Simulation summary

## Al3Ga2P5 (I-4m2)
DFT (LDA) results
enthalpy of formation: -0.55 eV per atom

## iron monoboride (Cmcm)
DFT (r2SCAN) results
remark: doubtful: it includes the strain energy of another functional's geometry
enthalpy of formation: -0.26 eV per atom
observed: FeB (orthorhombic, Pnma): formation enthalpy = -71.2 kJ/mol

## hafnium tetrachloride (P2/c)
r2SCAN+rVV10 results
remark: doubtful: it includes the strain energy of another functional's geometry
enthalpy of formation: -2.17 eV per atom
observed: formation enthalpy = -991 kJ/mol

## Li9Bi2Sb (Immm)
WC results
remark: doubtful: it includes the strain energy of another functional's geometry
enthalpy of formation: -0.60 eV per atom

## AlIn3Sb3As (R3m)
MACE-MPA-0 (machine-learned potential) results
enthalpy of formation: -0.16 eV per atom

## SnBiSbS4 (R3m), two-dimensional (2D) nanosheet, 1L
PET-MAD-S 1.6 (machine-learned potential) results
remark: doubtful: it includes the strain energy of another functional's geometry
enthalpy of formation: -0.35 eV per atom

## ScAlN2 (Cm)
DFT (LDA) results
remark: doubtful: it relaxed to a cell whose proportions differ from the given one's by over 8%
enthalpy of formation: -1.90 eV per atom

## Ag2Au (C2/c)
PET-OMat-S (machine-learned potential) results
enthalpy of formation: -0.06 eV per atom